Simulation summary

Au2Cu3In (P-62m)
functional: r2SCAN+SOC
D(E) averaged from about 0.2 eV below to about 0.2 eV above E_F: 0.331 states/eV per atom

ordered WSe0.5Te1.5 (P2/m, no. 10)
functional: r2SCAN+rVV10
average interlayer spacing: 7.015 angstrom

Ca2AuN (Cmcm, no. 63), (110) surface, 10.3 Å thick film
functional: PET-OMat-S (machine-learned potential)
surface energy γ: 0.92 J m-2

Nb2IrPdSi2 (Pmc21, no. 26)
functional: DFT-PBEsol
atomic volume: 14.7 A^3/atom